r²SCAN+rVV10 run on KLiZnCl4 (space group P21/m) finished: nearest neighbours (Zn–Cl) = 2.22 Å, nearest neighbours (Li–Cl) = 2.38 Å, nearest neighbours (K–Cl) = 3.11 Å